## BaGeTeO₆ [P6̄c2], Va_Te center, under the most favorable growth conditions for the defect
r2SCAN with HSE06 band edges results
formation energy at the VBM for charge state +1: 6.75 eV
formation energy at the VBM for charge state -1: 11.51 eV
formation energy at the VBM for charge state -2: 15.05 eV
formation energy at the VBM for charge state -3: 19.15 eV
formation energy at the VBM for charge state -4: 23.56 eV